Calculations on MnCaSb2 (space group P4/nmm, no. 129) with r²SCAN+rVV10 yield a density of 5.49 g/cm³. In the lab, MnCaSb2 (SrZnSb2 type, Pnma) shows a density of 5.43 g/cm³ (single crystal, X-ray density, X-ray diffraction).
Calculations on SnCu3O4 (space group I-42m, no. 121) with r²SCAN+U yield a states at the Fermi level of 0.19 per eV per atom.